{"formula": "rs-GaN with 12.5 cation% Zn and 12.5 cation% Ti", "case": "cell and ions relaxed to zero stress, single Ga36Zn6Ti6N48 SQS cell", "xc": "r2SCAN+rVV10", "volume per cation site [Å³]": 18.95}
{"formula": "Hf0.25Zr0.75O2 in the tetragonal P42/nmc phase with 3.12% cerium substitution on the cation sublattice", "case": "cell and ions relaxed to zero stress, single Zr24Hf7CeO64 SQS cell", "xc": "r2SCAN+rVV10", "volume per cation site [Å³]": 33.64}
{"formula": "wurtzite AlN with 16.7% Mg and 8.33% Ta on the cation sublattice", "case": "(0001) thin film, in-plane biaxial strain +2%, one Al36Mg8Ta4N48 quasirandom supercell, homogeneous ferroelectric switching along the path through the planar h-BN-like configuration", "xc": "r2SCAN+rVV10", "volume per cation site (at the transition state) [Å³]": 19.75, "c/a ratio (at the transition state)": 1.337, "calculated band gap (at the transition state) [eV]": 0.86}
{"formula": "layered hexagonal GaN alloyed with Sr and Ti (8.33% and 8.33% of the cation sublattice, respectively), flat layers imposed", "case": "cell and ions relaxed to zero stress, single Ga40Sr4Ti4N48 SQS cell", "xc": "r2SCAN+rVV10", "volume per cation site [Å³]": 23.42, "c/a ratio": 1.377}
{"formula": "gadolinium- and silicon-doped Pca2_1 Hf0.5Zr0.5O2 with the two dopants on 12.5% and 6.25% of the cation sites respectively and 3.12% of the O sites vacant for charge compensation", "case": "zero stress, single Hf13Zr13Gd4Si2O62 SQS, lowest-energy unconstrained switching path found, 32 f.u. reversed", "xc": "r2SCAN+rVV10", "remark": "a more distorted form of the stress-free polar phase is lower; 4f levels left out", "volume per cation site (at the transition state) [Å³]": 34.29, "calculated band gap (at the transition state) [eV]": 3.97}
{"formula": "Sc,Nb:Hf0.5Zr0.5O2, orthorhombic Pbcn, 12.5% Sc + 12.5% Nb on cation sites", "case": "cell and ions relaxed to zero stress, single Hf12Zr12Sc4Nb4O64 SQS cell", "xc": "r2SCAN+rVV10", "volume per cation site [Å³]": 36.26}
{"formula": "ZrO2:Gd (Pca2₁, 12.5% cation-site substitution, 3.12% of O sites vacant for charge balance)", "case": "cell and ions relaxed to zero stress, single Zr28Gd4O62 SQS cell", "xc": "r2SCAN+rVV10", "remark": "a more distorted form of the stress-free polar phase is lower", "volume per cation site [Å³]": 34.94, "mean polar displacement of the anions from their fluorite sites [Å]": 0.240}
{"formula": "wurtzite-structure ZnO with 41.7% of its cation sites occupied by Mg", "case": "cell and ions relaxed to zero stress, single Zn28Mg20O48 SQS cell", "xc": "r2SCAN+rVV10", "volume per cation site [Å³]": 23.43, "c/a ratio": 1.586, "mean internal parameter u": 0.3843}
{"formula": "wurtzite-structure ZnO with 25% of its cation sites occupied by Be", "case": "(0001) film, biaxial strain ε = -3%, one quasi-random cation arrangement in a Zn36Be12O48 cell", "xc": "r2SCAN+rVV10", "volume per cation site [Å³]": 19.95, "c/a ratio": 1.713, "mean internal parameter u": 0.3696, "mean in-plane stress (positive if tensile) [GPa]": -8.5}
{"formula": "t-ZrO2 (P42/nmc)", "case": "film constrained in plane to the (011) net of the polar phase, biaxially strained by +1%, in its own energetically favored orientation", "xc": "r2SCAN+rVV10", "volume per cation site [Å³]": 34.34, "mean in-plane stress (positive if tensile) [GPa]": 4.3}
{"formula": "tetragonal (P42/nmc) ZrO2 with Pb on 9.38% of the cation sites and compensating vacancies on 4.69% of the O sites", "case": "stress-free, one quasi-random Zr29Pb3O61 cell", "xc": "r2SCAN+rVV10", "remark": "the tetragonal cell is distorted, and is tetragonal only on average", "volume per cation site [Å³]": 34.25}
{"formula": "Hf0.5Zr0.5O2:Ga (Pca2₁, 6.25% cation-site substitution, 1.56% of O sites vacant for charge balance)", "case": "(001)-oriented film at +1% epitaxial strain, biaxial, one Hf15Zr15Ga2O63 special quasirandom structure, uniform switching through the t-phase", "xc": "r2SCAN+rVV10", "remark": "the tetragonal structure is distorted", "volume per cation site (at the transition state) [Å³]": 33.95, "calculated band gap (at the transition state) [eV]": 4.04}